Simulation summary

Crystal, Symmetry, System, Method, Remark, Surface formation energy [J/m²]
Ca₅LaGe₃(010) slab, "Imm2, no. 44", -, r2SCAN, -, 0.73
Fe2Co3, I4/mmm, (103) surface, r2SCAN, -, 2.92
HgIn₁₄Ge₆S₂₈(001) slab, "P1̄, no. 2", -, r2SCAN, -, 0.25
Tl₂TiO₃(110) slab, "P2₁/m, no. 11", -, r2SCAN, -, 0.18
Mg₁₃Al₁₆(110) slab, "I4̄3m, no. 217", -, r2SCAN, -, 0.72
LuZrCo2Si2, P21/m, (20-1) surface, r2SCAN, -, 2.01
Ba₃SnS₅(101) slab, "P4/ncc, no. 130", -, r2SCAN, -, 0.45
Nb₄Al₂C₃(0001) slab, "P6₃/mmc, no. 194", -, r2SCAN, -, 1.49
KAg₃GaTa₃O₁₂(100) slab, "P2₁/m, no. 11", -, r2SCAN, -, 0.82
Sc2CSe, P63/mmc, (10-10) surface, r2SCAN, -, 1.06
TlSnSbO₆(21̄1̄2) slab, "P312, no. 149", -, r2SCAN, -, 1.14
Na₃Be₂ZnP₃(101̄1) slab, "P6̄2m, no. 189", -, r2SCAN, -, 0.69
LiMnSe₂(111) slab, "I4̄2d, no. 122", -, r2SCAN, -, 0.39
Li2TaO3, Immm, (101) surface, r2SCAN, -, 0.99
kotoite-type cadmium orthoborate(012) slab, -, -, r2SCAN, -, 0.86
Sn₁₂Ta₅Se₂₂(001) slab, "P1, no. 1", -, r²SCAN+rVV10, -, 0.23
Ba₂Sc₃Sn₂O₂(105) slab, "I4/mmm, no. 139", -, r2SCAN, -, 0.71
B₅CN₄(102) slab, "Pmma, no. 51", -, PBEsol, -, 3.45
Ir₂(SO₄)₃ (iridium(III) sulfate), "Ia3̄d, no. 230", (100) slab, r2SCAN, -, 0.89
Na₃SeS₂(112̄2) slab, "P321, no. 150", -, r²SCAN+rVV10, -, 0.44
In₈Ge₇O₂₄(CO₄), "Cm, no. 8", (111̄) slab, r2SCAN, -, 0.97
Ag₂BeSnS₄(213) slab, "I4̄, no. 82", -, r2SCAN, may be polar, 0.56
ZrSn2, Fddd, (011) surface, r2SCAN, -, 1.16
BaSc4Ru2Sb, Cmcm, (010) surface, r²SCAN+rVV10, -, 0.31
double perovskite La₂MgGeO₆(101̄1) slab, -, -, r2SCAN, -, 1.59
Mn₄Sn₃(101) slab, "Pnma, no. 62", -, r2SCAN, -, 0.98
Na₂Sn₂W₃O₁₂(100) slab, "I2₁3, no. 199", -, r2SCAN, -, 0.36
ReMnB4, Pmma, (111) surface, r2SCAN, -, 3.23
LaPtAuSn2, P21/m, (010) surface, r2SCAN, -, 0.99
Sc₃Ge₆SbTe₁₂(101) slab, "P1̄, no. 2", -, r²SCAN+rVV10, -, 0.43
FeRh (iron rhodium), "P4/nmm, no. 129", (112) slab, r2SCAN, -, 2.41
stannite-type CuZn₂InSe₄(101) slab, -, -, r2SCAN, -, 0.49